orthorhombic NbCoMo₄ (#35), biaxially strained by +0.8% in the (001) plane / DFT (r2SCAN) / d_max from Co to its first coordination shell 2.874 Å / out-of-plane strain ε_⊥ for the (001) orientation -0.756 %
CoGe (Pnma), -1% biaxial strain in the (010) plane / DFT (r2SCAN) / d_max from Co to its first coordination shell 2.435 Å / out-of-plane strain ε_⊥ for the (010) orientation 1.689 %
Mo2RhCo (Pmmm), +1.2% uniaxial strain along [001] / DFT (r2SCAN) / d_max from Co to its first coordination shell 2.710 Å / mean lateral strain ε_lat -0.277 %
monoclinic Co₂Fe (#15), -1.2% axial strain in the [010] direction / DFT (PBEsol) / d_max from Co to its first coordination shell 2.497 Å / mean lateral strain ε_lat 0.466 %
orthorhombic Zr₃Co (#63) / DFT (r2SCAN) / d_max from Co to its first coordination shell 2.616 Å
monoclinic Y₃LuCo₄ (#8), 2.5 GPa / DFT (r2SCAN) / d_max from Co to its first coordination shell 2.198 Å / (V − V_0)/V_0 -3.002 %
Zr2NbCo2 (Immm), +2.4% biaxial strain in the (001) plane / DFT (r2SCAN) / d_max from Co to its first coordination shell 2.563 Å / out-of-plane strain ε_⊥ for the (001) orientation -2.209 %
CoBiS (Pmn21), +0.75% biaxial strain in the (010) plane / DFT (r2SCAN) / d_max from Co to its first coordination shell 2.585 Å / out-of-plane strain ε_⊥ for the (010) orientation -0.591 %
TiTaCo2Si2 (Amm2), -3.6% biaxial strain in the (010) plane / DFT (r2SCAN) / d_max from Co to its first coordination shell 2.868 Å / out-of-plane strain ε_⊥ for the (010) orientation 6.219 %
CoAsO4 (C2/m), at 4 GPa / r2SCAN+D3(BJ) / d_max from Co to its first coordination shell 1.898 Å / (V − V_0)/V_0 -6.527 %
orthorhombic LaYRu₂Co₂B₄ (#21), +0.75% axial strain in the [100] direction / DFT (r2SCAN) / d_max from Co to its first coordination shell 2.052 Å / mean lateral strain ε_lat -0.166 %
orthorhombic CoGe₂ (cobalt digermanide) (#64) / DFT (r2SCAN) / d_max from Co to its first coordination shell 2.524 Å
orthorhombic CoPdNi₄ (#65) / DFT (r2SCAN) / d_max from Co to its first coordination shell 2.575 Å
Co2N (Pnnm), +0.8% biaxial strain in the (001) plane / DFT (r2SCAN) / d_max from Co to its first coordination shell 1.881 Å / out-of-plane strain ε_⊥ for the (001) orientation -0.778 %
orthorhombic CoNiB₂ (#38), 4 GPa / DFT (r2SCAN) / d_max from Co to its first coordination shell 2.126 Å / (V − V_0)/V_0 -1.308 %
monoclinic Zr₂CoSi₂ (#12), +1.6% axial strain in the [010] direction / DFT (r2SCAN) / d_max from Co to its first coordination shell 2.396 Å / mean lateral strain ε_lat -0.483 %